Computed values

## gaseous AsO2F⁻, doublet, anion of: fluorodioxoarsenic
ωB97X-D3(BJ) results
Hirshfeld charge on the As atom: 0.29 e
Hirshfeld charge on each O atom: -0.50 e
Hirshfeld charge on the F atom: -0.29 e
Hirshfeld spin population on the As atom: 0.43
Hirshfeld spin population on each O atom: 0.25
Hirshfeld spin population on the F atom: 0.06

## gaseous AsH2(OH), name: hydroxyarsine
ωB97X-D3(BJ) results
Hirshfeld charge on the As atom: 0.21 e
Hirshfeld charge on each lone H on the central As: -0.03 e
Hirshfeld charge on the hydroxo ligand: -0.15 e

## gaseous AsH(iPr), name: hydrido(isopropyl)arsenic
ωB97X-D3(BJ) results
Hirshfeld charge on the As atom: 0.09 e
Hirshfeld charge on the lone H on the central As: -0.03 e
Hirshfeld charge on the isopropyl ligand: -0.06 e
Hirshfeld spin population on the As atom: 0.88
Hirshfeld spin population on the lone H on the central As: 0.02
Hirshfeld spin population on the isopropyl ligand: 0.10

## gaseous AsH2(tBu)⁺, doublet, cation of: (tert-butyl)arsine
ωB97X-D3(BJ) results
Hirshfeld charge on the As atom: 0.51 e
Hirshfeld charge on each lone H on the central As: 0.07 e
Hirshfeld charge on the tert-butyl ligand: 0.35 e
Hirshfeld spin population on the As atom: 0.75
Hirshfeld spin population on each lone H on the central As: 0.03
Hirshfeld spin population on the tert-butyl ligand: 0.18

## gaseous AsN⁻, doublet, anion of: arsenic mononitride
ωB97X-D3(BJ) results
Hirshfeld charge on the As atom: -0.44 e
Hirshfeld charge on the N atom: -0.56 e
Hirshfeld spin population on the As atom: 0.47
Hirshfeld spin population on the N atom: 0.53

## gaseous AsMe3, name: trimethylarsine
ωB97X-D3(BJ) results
Hirshfeld charge on the As atom: 0.16 e
Hirshfeld charge on each methyl ligand: -0.05 e

## gaseous AsFCl, name: chlorofluoroarsenic
ωB97X-D3(BJ) results
Hirshfeld charge on the As atom: 0.33 e
Hirshfeld charge on the F atom: -0.20 e
Hirshfeld charge on the Cl atom: -0.12 e
Hirshfeld spin population on the As atom: 0.82
Hirshfeld spin population on the F atom: 0.07
Hirshfeld spin population on the Cl atom: 0.10

## gaseous AsF2Br, name: bromodifluoroarsine
ωB97X-D3(BJ) results
Hirshfeld charge on the As atom: 0.48 e
Hirshfeld charge on each F atom: -0.19 e
Hirshfeld charge on the Br atom: -0.10 e

## gaseous AsO(OH)2⁺, singlet, cation of: dihydroxooxoarsenic
ωB97X-D3(BJ) results
Hirshfeld charge on the As atom: 0.95 e
Hirshfeld charge on the lone O on the central As: -0.21 e
Hirshfeld charge on each hydroxo ligand: 0.13 e

## gaseous AsO2⁺, singlet, cation of: arsenic dioxide
ωB97X-D3(BJ) results
Hirshfeld charge on the As atom: 1.05 e
Hirshfeld charge on each O atom: -0.03 e

## gaseous AsOI, name: iodooxoarsenic
ωB97X-D3(BJ) results
Hirshfeld charge on the As atom: 0.44 e
Hirshfeld charge on the O atom: -0.34 e
Hirshfeld charge on the I atom: -0.10 e

## gaseous AsOCl2, name: dichlorooxoarsenic
ωB97X-D3(BJ) results
Hirshfeld charge on the As atom: 0.46 e
Hirshfeld charge on the O atom: -0.30 e
Hirshfeld charge on each Cl atom: -0.08 e
Hirshfeld spin population on the As atom: 0.33
Hirshfeld spin population on the O atom: 0.41
Hirshfeld spin population on each Cl atom: 0.13

## gaseous AsI3, name: arsenic triiodide
ωB97X-D3(BJ) results
Hirshfeld charge on the As atom: 0.19 e
Hirshfeld charge on each I atom: -0.07 e

## gaseous AsBr3⁺, doublet, cation of: arsenic tribromide
ωB97X-D3(BJ) results
Hirshfeld charge on the As atom: 0.46 e
Hirshfeld charge on each Br atom: 0.18 e
Hirshfeld spin population on the As atom: 0.42
Hirshfeld spin population on each Br atom: 0.19

## gaseous AsHCl2⁻, doublet, anion of: dichloroarsine
ωB97X-D3(BJ) results
Hirshfeld charge on the As atom: 0.02 e
Hirshfeld charge on the H atom: -0.04 e
Hirshfeld charge on each Cl atom: -0.49 e
Hirshfeld spin population on the As atom: 0.85
Hirshfeld spin population on the H atom: 0.02
Hirshfeld spin population on each Cl atom: 0.06

## gaseous As(tBu)⁻, doublet, anion of: (tert-butyl)arsenic
ωB97X-D3(BJ) results
Hirshfeld charge on the As atom: -0.59 e
Hirshfeld charge on the tert-butyl ligand: -0.41 e
Hirshfeld spin population on the As atom: 0.89
Hirshfeld spin population on the tert-butyl ligand: 0.11